DFT results

At the LDA level, a thin (111)-oriented layer of Co (about 8 Å thick, with Rh for the outermost Co) shows a net magnetization of 1.1 μB per atom.
According to r2SCAN, a (0001) film of TaCo3 (about 10 Å thick) has a net magnetization of 0.6 μB per atom.
According to rSCAN, a sheet of VSSe (remark: doubtful) has a net magnetization of 0.3 μB per atom.
According to LDA, Fe3NiB2 (space group Fmm2) has a net magnetization of 1.0 μB per atom.
At the MS2 level, Na3CoF6 (space group Fm-3m) shows a net magnetization of 0.4 μB per atom.
According to PBEsol, a (0001)-oriented surface of hexagonal Mn3Ga (space group P6_3/mmc) (6.3 Å film) (remark: not the ground state; doubtful: the cells may be in different spin or electronic states, so their differences needn't come from the stated change) has a net magnetization of 0.8 μB per atom.
At the LDA level, a thin (110)-oriented layer of TaNi2 (about 11 Å thick, with Fe for the outermost Ni) shows a net magnetization of 0.4 μB per atom.
According to r2SCAN, CaCu5-type YCo5 has a net magnetization of 1.3 μB per atom. In the lab, it shows a saturation moment per atom of 1.37 μB (CaCu5 type, 1.4 K).
According to RPBE, a (1 1 0)-oriented surface of L10 PdNi (7.5 Å film) has a net magnetization of 0.6 μB per atom.
According to PBE, the (110) surface of Fe2CoNiB2 (space group Fmm2) (7.2 Å film) has a net magnetization of 0.9 μB per atom.
According to PBE, the (100) surface of Ni3Fe (space group I4/mmm) (3.5 Å film) has a net magnetization of 1.3 μB per atom.
According to PBE, a (1 1 0)-oriented surface of C1b MnPtSb (10.9 Å film) has a net magnetization of 1.3 μB per atom.
According to PBE, the (100) surface of CrTaO4 (space group Cmmm) (13.0 Å film) has a net magnetization of 0.5 μB per atom.
At the WC level, a (11-20)-oriented surface of CoAg (space group R-3m) (8.1 Å film) shows a net magnetization of 0.9 μB per atom.
At the PBEsol level, FeCo2NiPd4 (space group Pm) shows a net magnetization of 1.1 μB per atom.
According to PBEsol, Mn2CdSi (space group P4/mmm) has a net magnetization of 1.1 μB per atom.
At the PBEsol level, a (10-10)-oriented surface of IrCo3Ru2 (space group P-3m1) (6.8 Å film) shows a net magnetization of 0.8 μB per atom.
According to LDA, MgMn6Al3As3 (space group P-6m2) has a net magnetization of 0.8 μB per atom.
According to PBE, a (0001)-oriented surface of hcp Tb (space group P6_3/mmc) (5.6 Å film) (remark: doubtful: the cells may be in different spin or electronic states, so their differences needn't come from the stated change) has a net magnetization of 6.8 μB per atom.
At the r2SCAN level, a (1 1 0)-oriented surface of PtNi3 (space group C2/m) (8.8 Å film) shows a net magnetization of 0.8 μB per atom.
At the PBE level, TiCr3Fe4S8 (space group P-3m1) (remark: not the ground state; doubtful) shows a net magnetization of 1.2 μB per atom.
According to LDA, B2 CoFe has a net magnetization of 2.2 μB per atom. Experimentally, CoFe (Pm-3m) has a saturation moment per atom of 2.35 μB (CuZn type, 0 K, ordered state).
According to PBE, a thin (110)-oriented layer of NaLaO2 (about 8 Å thick, with Sm for the outermost La) has a net magnetization of 0.5 μB per atom.
At the PBEsol level, Fe2N (space group Pbcn) shows a net magnetization of 1.0 μB per atom. In the lab, it shows a saturation moment per atom of 0.033 μB (ζ).